Within GGA-PBE, Sn₃Si₂C (space group I4̄m2, tetragonal) is found to have an average DOS within approximately ±0.2 eV of the Fermi level of 0.067 states/eV per atom, a GH of 41.64 GPa, a Hill-averaged Young's modulus of 103.2 GPa, an elastic stiffness c11 of 124.0 GPa, an elastic stiffness c12 of 29.30 GPa and an elastic stiffness c13 of 44.69 GPa.
Within GGA-PBEsol, antiperovskite Sc3InN (space group Pm-3m) (+1% biaxial strain in the (001) plane) is found to have an average DOS within approximately ±0.2 eV of the Fermi level of 0.472 states/eV per atom, a strain energy of 2.619 meV per atom and a mean in-plane stress σ∥ (positive = tensile) of 2.495 GPa.